Computed values

- cubic gallium(III) arsenide, platinum on the gallium site, charge +1, spin 1, about Cs symmetry, nucleus: As with 1 Pt at 2.44 Å and 3 Ga at 2.47 to 2.48 Å, 2.44 Å from the atom with the most spin: hybrid DFT (HSE06) (remark: the ground state is unsure; sensitive to the k-mesh; the isotropic part lacks core polarization; in a test radical the isotropic part was over 25% off the all-electron value) Fermi contact hyperfine constant of ⁷⁵As 105 MHz, ⁷⁵As anisotropic HFCC (A∥ − A_iso)/2 37.2 MHz